TM run on Pt2ZnPb2 in P-3m1, #164 finished: formation energy = -0.17 eV atom⁻¹